DFT results

Formula; Symmetry; Case; Functional; Result
CaMg₂Bi₂ intermetallic; P3̄m1, #164; (112̄0) surface plane, 9.5 Å film; PBE; electron affinity χ 3.42 eV
ordered Sn₀.₂₅Ge₀.₇₅S₀.₂₅Se₀.₇₅; Pm, #6; neutral Se monovacancy (site 3 of 3), 32-atom cell; LDA; "calculated largest eigenvalue gap in the neighborhood of the Fermi level 0.385 eV; calculated occupied-unoccupied gap 0.385 eV"
Ga7AlSb2PAs5; Pm; -; PBEsol; E_form -0.26 eV atom⁻¹
2H-SnS₂; P3̄m1, #164; free-standing 2D crystal, 2 layers; LDA; cleaving energy 0.22 J/m^2